DFT results

r2SCAN run on La₄O₅Te (space group No. 119) finished: volume = 20.5 Å3/atom
r²SCAN0 run on AgCa₇O₁₆Sr₈ (space group No. 12) finished: volume = 15.4 Å3/atom
r2SCAN run on F₂Ga₆IO₁₄Sb (space group No. 12) finished: volume = 10.5 Å3/atom
r2SCAN run on Fe₇InMgS₃₂Sc₁₅ (space group No. 160) finished: volume = 20.8 Å3/atom
r2SCAN run on Al₂CoRu₂Ti (space group No. 164) finished: volume = 13.1 Å3/atom
r2SCAN run on BSb₃Ti₅ (space group No. 193) finished: volume = 16.8 Å3/atom
r2SCAN run on LaO₆TeY (space group No. 19), ISPIN = 1 finished: volume = 14.3 Å3/atom
r2SCAN run on V3W2Pb2 (space group I4/mmm) finished: volume = 18.9 Å3/atom
r²SCAN+rVV10 run on MnO₆Sr₂Ti (space group No. 225) finished: volume = 11.3 Å3/atom
r²SCAN+D4 run on LiS₂Sb (space group No. 148) finished: volume = 21.6 Å3/atom
r2SCAN run on Hf₅Os₁₂Re₁₂ (space group No. 217) finished: volume = 15.5 Å3/atom
r²SCAN+rVV10 run on Li5AgMo2Te3Se4 (space group P312) finished: volume = 21.0 Å3/atom